First-principles data

- TiMoGe2Si2 (space group C2): MACE-MPA-0 (machine-learned potential) volume per atom 14.7 Å^3/atom